Calculated properties

Within PBEsol, the band of the Si-O stretch of OH bonded to Hf and Si (one mode per cell) at the reacting site after the step O-HfCl3* + NH3 → O-HfCl2(NH2)* + HCl (earlier: HfCl4 binds at O-H and loses Cl as HCl) on α-cristobalite SiO2(101) slab bearing 4.9 single silanols (≡Si-OH) per square nanometer of surface (1.6 nm² surface cell) (remark: not checked against measurements; another conformer than in r2SCAN+rVV10; the product may have lower forms; rough, from few k-points) is found to have an infrared intensity (per cell, summed over both in-plane directions) of 190 km/mol.
Within rev-vdW-DF2, the reaction cyclo[CH(O)CHCH2CH2CHCH]* → chd* + O* on Ir(100) (chd: 1,3-cyclohexadiene) (remark: this method missed its lab check) is found to have an activation barrier from the adsorbed reactant of 0.91 eV.